First-principles data

Crystal	Symmetry	System	Method	Remark	Computed direct band gap [eV]	expt.
Na2ZnO2	R-3m	using the Na2NiO2 cell parameters	HSE	doubtful: it relaxed to a cell whose proportions differ from the given one's by over 8%	0.483	-
PbGeCl2I2	P-1	using the SnPbCl2I2 cell parameters	DD-PBE0	-	3.582	-
Au3VSe4	P-43m	biaxially strained by +1.5% in the (110) plane	DSH	-	1.860	-
LN-type zinc metastannate	-	ε_[1-100] = +4.5%, uniaxial	AK13	-	2.055	unstrained ZnSnO3 (R3c): band gap 3.4 eV